Computed values

| compound | symmetry | case | method | vacuum work function [eV] |
|---|---|---|---|---|
| (0001) Pb3Ba surface | R-3m | 5.7 Å thick film | PBEsol | 2.73 |
| LaIrSn3 | - | (100) film, about 10 Å thick (on the ordered crystal's own axes), with Al for the outermost Sn | HSE06 | 3.96 |
| (001) TaSc8 surface | I4/mmm | 6.7 Å thick film | SOGGA | 3.21 |
| LaRu2Sb2 | - | (101) film, about 8 Å thick (on the ordered crystal's own axes), with P for the outermost Sb | PBEsol | 4.48 |